DFT results

We ran GGA-PBEsol on cotunnite-type Cl<sub>2</sub>Sn (Pnma) and found that its ΔE<sub>f</sub> is -1.1 eV per atom. Experimentally, it has a formation enthalpy of -328 kJ/mol (298 K).

When Ga<sub>3</sub>Ge<sub>2</sub>Nd<sub>3</sub>O<sub>10</sub>S<sub>3</sub> (P-62c) is calculated with DFT-LDA, the ΔE<sub>f</sub> is -2.4 eV per atom.

We ran rVV10 on Al2W3O12 (Pbcn) and found that its ΔE<sub>f</sub> is -2.6 eV per atom.

When rhombohedral Ni<sub>3</sub>S<sub>2</sub> is calculated with LAK, the ΔE<sub>f</sub> is -0.4 eV per atom. In experiments on it, the formation enthalpy is -216.31 kJ/mol, or -0.44838 eV/atom (298 K).